First-principles data

Compound, Symmetry, Theory, Average net Bader charge per Gd atom [e], Average net Bader charge per Ti atom [e], Average net Bader charge per O atom [e]
orthorhombic Gd2Ti2O7 (gadolinium titanate), Cmc21, r2SCAN meta-GGA, 2.21, 2.29, -1.29